Computed values

According to RPBE//r2SCAN+rVV10, the ligand transfer F* + In(CH3)3 → CH3* + InF(CH3)2, which hands CH3 to a top Hf atom (originally bonded to 5 F and 1 O) on amorphous-phase HfO2, θ(F) = 6.7 nm⁻² (1.19 nm² cell) (remark: not checked against measurements; one patch of a glass that a learned potential made; the surface is metastable, as it has a lower form) has a reactant adsorption energy before reaction (negative means binding) of 0.21 eV, a ΔE_rxn (separated reactants → adsorbed products, before desorption) of 0.67 eV and a ΔE (separated reactants → separated products, most stable surface structure found) of 1.00 eV.
According to RPBE//r2SCAN+rVV10, the etch step (*Si)SiBr3 + H2O(g) → *SiH + SiBr3(OH)(g) (H2O breaking the last Si-Si back bond) on H-terminated Si(111) (one H per surface Si atom) (1.15 nm² cell) (remark: not checked against measurements) has an E_ads of the reactant (negative if bound) of 0.08 eV, a reaction energy from separated reactants to separated products of -1.08 eV, a ΔE (separated reactants → adsorbed products) of -0.91 eV and a desorption energy of the gas-phase product of -0.17 eV.
According to HSE06-D3(BJ)//r2SCAN+rVV10, the reaction O-H* + HfBr4 → O-HfBr3* + HBr (first ligand exchange) on hydroxylated α-Al2O3(0001), with 15.3 bridging OH per nm² (1.37 nm² cell) (remark: not checked against measurements) has a reactant adsorption energy (negative if bound) of -3.15 eV, a reaction energy from separated reactants to separated products of -1.96 eV, an energy change from the separated reactants to the separated products, at the energetically preferred site found of -2.26 eV, a ΔE_rxn from the separated reactants to the adsorbed products, prior to desorption of -2.49 eV and a desorption energy of the gaseous product of 0.53 eV.
According to ωB97M-V//r2SCAN+rVV10 with a CCSD(T) cluster correction, the reaction O-H* + BCl3 → O-BCl2* + HCl (first ligand exchange) on a-SiO2 with 4.1 OH/nm² (1.45 nm² cell) (remark: not checked against measurements; one patch of a glass that a learned potential made) has a reactant adsorption energy (negative if bound) of -0.77 eV, a reaction energy from separated reactants to separated products of -0.55 eV, a ΔE_rxn from the separated reactants to the adsorbed products, prior to desorption of -0.86 eV and a desorption energy of the gaseous product of 0.31 eV.
According to HSE06-D3(BJ)//r2SCAN+rVV10, the reaction Si2H6(g) → SiH3* + SiH3* (dissociative adsorption) at the two atoms of one dimer (bare Si and bare Si) on H-passivated Si0.75Ge0.25(001)-2×1, except at the reaction site (2.41 nm² cell) (remark: not checked against measurements; one random arrangement of the alloy) has a reactant adsorption energy (negative if bound) of -0.63 eV and an energy of reaction, from isolated reactants to product of -2.87 eV.
At the rev-vdW-DF2//r2SCAN+rVV10 level, the reaction N-H* + Si2H6 → N-SiH3* + SiH4 (first ligand exchange) on β-phase Si3N4(0001) with surface group densities of 6.0 nm⁻² (NH2) and 6.0 nm⁻² (NH) (1.50 nm² cell) (remark: not checked against measurements) shows a reactant adsorption energy (negative if bound) of -0.26 eV, a reaction energy from separated reactants to separated products of -0.66 eV, a ΔE_rxn from the separated reactants to the adsorbed products, prior to desorption of -0.83 eV and a desorption energy of the gaseous product of 0.16 eV.
At the RPBE//r2SCAN+rVV10 level, the reaction O-Zr(C5H5)(NMe2)2* + O3 → O-Zr(NMe2)2(C5H5O3)* (oxidant's insertion; following O-H* + ZrCp(NMe2)3 → O-Zr(C5H5)(NMe2)2* + HNMe2; the grafted Zr is bonded to two O of the surface) on monoclinic ZrO2(-111) ALD starting surface with 4.5 bridging hydroxyls (OH) per nm² (1.33 nm² cell) (remark: not checked against measurements; an electron probably moves on adsorption; the surface has already gained unpaired spins) shows a reactant adsorption energy (negative if bound) of -0.29 eV.
At the HSE06-D3(BJ)//r2SCAN+rVV10 level, the etch step (*Ge)2(*SiF)GeF + F2(g) → (*Ge)(*SiF)GeF2 + *GeF (F2 breaking the Ge-Ge back bond) on Si0.5Ge0.5(100)-(2×1), with one F on each dimer atom (1.22 nm² cell) (remark: not checked against measurements; one random arrangement of the alloy) shows a reactant adsorption energy before reaction (negative means binding) of 0.00 eV and a reaction energy referenced to the separated reactants of -5.51 eV.
At the RPBE//r2SCAN+rVV10 level, the reaction NH3(g) → NH2* + H* (dissociative adsorption; NH2 goes to the Al atom and H to the N atom) at two bonded surface atoms (bare Al and bare N) on clean GaN(10-10) (1.32 nm² cell) (remark: not checked against measurements) shows a reactant adsorption energy (negative if bound) of -1.41 eV.
According to r2SCAN+rVV10, the reaction HfCl4 → HfCl3* + Cl* (dissociative adsorption) on clean GaN(10-10) (0.99 nm² cell) (remark: not checked against measurements) has a reactant adsorption energy (negative if bound) of -3.96 eV and an energy of reaction, from isolated reactants to product of -3.67 eV.
According to rev-vdW-DF2//r2SCAN+rVV10, the etch step HF(g) → F (on 2 Mo) + H (on 1 O) (HF splitting its H-F bond, starting over Mo and O) on Mo(110), with half a layer of O in threefold hollows (2×1) (1.12 nm² cell) (remark: not checked against measurements) has a reactant adsorption energy before reaction (negative means binding) of -0.39 eV and a reaction energy referenced to the separated reactants of -0.83 eV.
At the HSE06-D3(BJ)//r2SCAN+rVV10 with a CCSD(T) cluster correction level, the reaction H(g) + H* → H2(g) (abstraction by a radical) at a surface C atom on H-covered diamond(111) (0.88 nm² cell) (remark: not checked against measurements) shows a reactant adsorption energy (negative if bound) of 0.06 eV, a reaction energy from separated reactants to separated products of -0.07 eV, a ΔE_rxn from the separated reactants to the adsorbed products, prior to desorption of -0.13 eV and a desorption energy of the gaseous product of 0.06 eV.
At the HSE06-D3(BJ)//r2SCAN+rVV10 level, the reaction BH3(g) → BH2* + H* (dissociative adsorption; BH2 goes to the C atom and H to the Si atom) at an atom of a step's edge and a top atom bonded to it (bare C and bare Si) on stepped 4H-SiC(0001) surface with bilayer steps, H-terminated except at the reaction site (2.62 nm² cell) (remark: not checked against measurements; the adsorbed state is at another site) shows a reactant adsorption energy (negative if bound) of -1.22 eV.
According to RPBE//r2SCAN+rVV10, the reaction Si2H6(g) → SiH3* + SiH3* (dissociative adsorption; the two halves go to facing atoms of two dimer rows) at whichever two nearby dimer atoms give the lowest path (bare Ge and bare Ge) on clean Ge(001)-2×1, strained by +1.5% in its plane (2.64 nm² cell) (remark: not checked against measurements) has a reactant adsorption energy (negative if bound) of 0.37 eV and an energy of the product at the best site found, relative to the separated reactants of -1.06 eV.